## Si(OH)₃-NHSiH₃ Si3N4 model cluster at the second transition state of aqueous H₃O⁺ hydrolysis of its Si-N bond, no further explicit waters, etchant at 1 mol/L, associative path; at this point: Si-N breaks
B3LYP-D4/C-PCM results
Si–N distance to the leaving group: 3.098 Å
magnitude of the imaginary vibrational frequency: 123 cm⁻¹

## third transition state in the aqueous cleavage of the Si-N bond of Si(NH2)2-NH in the ring Si(NH2)2NH(SiH2NH)3 (a cluster model of silicon nitride) by acid hydrolysis with H3O⁺, 3 further explicit waters, etchant at 1 mol/L, associative path; at this point: 2 H transfers
B3LYP-D4/C-PCM results
Si–N distance to the leaving group: 1.749 Å
magnitude of the imaginary vibrational frequency: 906 cm⁻¹

## intermediate 2 of the Si(OH)₃-NHSi(OH)₃ + H₃PO₄ reaction (Si–N cleavage, aqueous, silicon nitride cluster model), 3 further explicit waters, etchant at 1 mol/L, associative path; at this point: adduct
B3LYP-D4/C-PCM results
Si–N distance to the leaving group: 1.981 Å

## the fifth intermediate in the aqueous cleavage of the Si-N bond of Si(NHSiH3)(NH2)2-NH2 (a cluster model of silicon nitride) by two HF, 3 further explicit waters, etchant at 1 mol/L, its parts already together, associative path; at this point: adduct
B3LYP-D4/C-PCM results
Si–N distance to the leaving group: 1.985 Å

## transition state of the second step of aqueous silicon–nitrogen bond cleavage by H₃PO₄ in the silicon nitride model compound Si(NHSiH₃)(NH₂)₂–NH₂, 3 further explicit waters, etchant at 1 mol/L, associative path; at this point: 2 H transfers
B3LYP-D4/C-PCM results
Si–N distance to the leaving group: 1.769 Å

## first transition state in the aqueous cleavage of the Si-N bond of SiF₃-NHSiH₃ (a cluster model of silicon nitride) by water, 6 further explicit waters, in pure water, associative path; at this point: Si-O forms and H transfer
B3LYP-D4/C-PCM results
remark: the vibrations don't confirm a saddle
Si–N distance to the leaving group: 1.662 Å
magnitude of the imaginary vibrational frequency: 30 cm⁻¹
Si···O distance for the bond being formed: 3.325 Å
bond angle between the attacking and departing groups: 64 degrees

## third TS of the Si-N hydrolysis of SiF₃-NHSi(NH₂)₃ (Si3N4 cluster model) in water, 3 further explicit waters, in pure water, associative path; at this point: H transfer
B3LYP-D4/C-PCM results
Si–N distance to the leaving group: 1.788 Å
magnitude of the imaginary vibrational frequency: 844 cm⁻¹

## first intermediate (INT1) in the aqueous reaction of H₃PO₄ with SiF₃-NHSiH₃ (silicon nitride cluster model, Si-N scission), 6 further explicit waters, etchant at 1 mol/L, associative path; at this point: adduct
B3LYP-D4/C-PCM results
Si–N distance to the leaving group: 1.722 Å
Si-O bond length (entering group): 1.677 Å
entering group–reaction centre–leaving group bond angle: 120 degrees

## second transition state in the aqueous cleavage of the Si-N bond of Si(CH3)2(NH2)-NHSiH3 (a cluster model of SiCN) by HO2⁻ (keeping its O-O bond), 3 further explicit waters, etchant at 1 mol/L, associative path; at this point: Si-N breaks and H transfer
B3LYP-D4/C-PCM results
Si–N distance to the leaving group: 2.034 Å
magnitude of the imaginary vibrational frequency: 958 cm⁻¹

## first intermediate of Si–N bond scission in SiF₃-N(CH₃)SiH₃ (SiCN cluster model) by aqueous OH⁻, 3 further explicit waters, etchant at 1 mol/L, associative path; at this point: adduct
B3LYP-D4/C-PCM results
Si–N distance to the leaving group: 1.734 Å
Si-O bond length (entering group): 1.688 Å
entering group–reaction centre–leaving group bond angle: 124 degrees